Calculated properties

With r2SCAN meta-GGA, we obtain for Mg$_{2}$Zr$_{4}$Ti (Cmmm) a log moment slope with log volume of 7.28 and a hydrostatic bulk modulus of 57.3 GPa.